| Crystal | Space group | Theory | Remark | Heat of formation [eV per atom] |
|---|---|---|---|---|
| trigonal Hf2Ni4ZnGa | No. 149 | OFR2 | doubtful: it includes the strain energy of another functional's geometry | -0.5 |